Compound	Space group	System	Theory	Remark	Highest zone-center phonon frequency [cm-1]
RhPd2Sn	P4/mmm	on the lattice of RhNi2Sn	MACE-MPA-0 (machine-learned potential)	without LO-TO splitting	294
IrCuPt$_4$ intermetallic	I422	-	PBEsol	without LO-TO splitting	321
Ag$_2$VPO$_6$	C2/m	at 6 GPa	PBEsol	without LO-TO splitting	1061
Hf$_4$Si$_3$GeS$_4$	I-42m	on the lattice of Nb4Si3GeS4	r2SCAN+rVV10	without LO-TO splitting	442
kesterite Cu$_2$ZnGeSe$_4$	-	-	r2SCAN	without LO-TO splitting	256
iron selenide Fe$_3$Se	Cmcm	-	PBEsol	without LO-TO splitting	288
CdI2-type HfSe$_2$	-	+0.5% uniaxial strain along [0001]	r2SCAN+D3(BJ)	without LO-TO splitting	223
HfPt$_4$ intermetallic	I4/m	-	PBEsol	without LO-TO splitting	150
Fe$_2$Co intermetallic	I4/mmm	-	PBEsol	without LO-TO splitting	321
Ni3In2Ge	P6/mmm	on the lattice of Ni3In2Sn	HSE06	without LO-TO splitting	251
MgSb$_2$C$_2$	P-3m1	-	PBEsol	doubtful: it relaxed to a cell whose proportions differ from the given one's by over 8%; without LO-TO splitting	587
Au$_2$CdSiS$_3$Te	Cm	-	HSE06	without LO-TO splitting	493
Nb$_2$PtS$_4$Se$_2$	P3m1	-	r2SCAN+D3(BJ)	without LO-TO splitting	387
titanium silicide TiSi$_2$	P6$_4$22	-	PET-OMat-S (machine-learned potential)	without LO-TO splitting	384
Na3AgBr3I	Cm	-	PBEsol	without LO-TO splitting	173
In$_4$GaAsSb$_4$	R3m	at 3 GPa	PBEsol	without LO-TO splitting	221